crystal; space group; functional; result
orthorhombic SnBrCl; Pnma; HSE06; "calculated E_g (direct) 3.40 eV; bandgap calculated with spin–orbit coupling (SOC) 3.33 eV; calculated spin-orbit-corrected direct band-gap energy 3.33 eV"
monoclinic Tl3MnSn2Te6; C2/m; r2SCAN+rVV10; partial DOS of Te 5p states at E_F per eV and Te atom 0.57
tetragonal Fe2Rh5Pt; I4/mmm; r²SCAN; "volume dependence of the magnetic moment, ∂ln m/∂ln V 0.51; K 246 GPa"
orthorhombic Ca3MnN3; Cmcm; r²SCAN; "C11 176 GPa; C12 60.8 GPa; C13 46.9 GPa; C22 176 GPa; C23 45.2 GPa; C33 201 GPa"
monoclinic LiBaCoF6; P21/c; r2SCAN+U; magnetic moment per atom 0.00 μB per atom
rhombohedral Ca3CoScO6; R-3c; r2SCAN+U; "Bader volume averaged over Ca sites 11.3 Å3; Bader volume averaged over Co sites 7.1 Å3; Bader volume averaged over Sc sites 8.7 Å3; Bader volume averaged over O sites 12.9 Å3"
orthorhombic Sc5Co2Al4; Pbam; r²SCAN; "C44 69.5 GPa; C55 78.1 GPa; C66 61.8 GPa"
YTi2TaO8; C2/m; r²SCAN; "O 2p orbital occupancy per atom 4.9; normalized first moment of the occupied O 2p projected density of states about the VBM -2.57 eV"
rhombohedral CoZr3S6; R-3; r²SCAN; local magnetic moment on Co 1.83 Bohr magnetons
monoclinic Ba4LaRu3O12; C2/m; HSE06; calculated E_g (direct) 1.65 eV
BaInGe2; Pnma; r²SCAN; "Ge 4s orbital occupancy per atom 1.5; Ge 4s-band center vs. E_F (occupied states) -8.23 eV; Ge 4p orbital occupancy per atom 3.1; Ge 4p-band center vs. E_F (occupied states) -2.58 eV"
orthorhombic Y4PdCu3; Pmm2; r²SCAN; bulk modulus B 75 GPa